DFT results

compound & case & theory & remark & Co-C distance at the transition state (a bond that the reaction breaks, shortest of 5) [Å] & Co-C distance at the transition state (a bond that the reaction breaks, longest of 5) [Å] & lower bound on the transition state's imaginary frequency [cm-1] \\
\hline
bare Al(111) & reaction CoCp2 → Co(C5H5)* + C5H5* (dissociative adsorption), 1.10 nm² cell & r²SCAN+rVV10 & the saddle covers only a later part of the step & 2.55 & 4.09 & 105 \\